{"compound": "Cl substituting for Al at the coincidence interface of Al3Sc(111) with N-terminated wurtzite AlN(000-1)", "system": "one solute atom per 1.16 nm², matched at 4:13 surface cells, rotated by 13.9°, AlN strained by 3.2% and 3.2%", "method": "PBEsol", "remark": "not checked against measurements; an idealized interface, with no sites tried inside the AlN; the solute relaxes over 1 Å off that site", "segregation energy at the most stable site, relative to a substitutional site in bulk Al3Sc (negative = favorable segregation) [eV]": -1.90}
{"compound": "substitutional Ru on the Sc site at the Al3Sc(111)/Ti(0001) coincidence interface", "system": "substituting for Sc 3.6 Å from the interface plane, one solute atom per 0.87 nm², matched at 1:4 surface cells, rotated by 0°, Ti strained by -1.6% and -1.6%", "method": "r2SCAN", "remark": "not checked against measurements; an idealized interface, with no sites tried inside the Ti", "energy of the segregated solute minus that of the solute on a substitutional site in bulk Al3Sc [eV]": -0.01}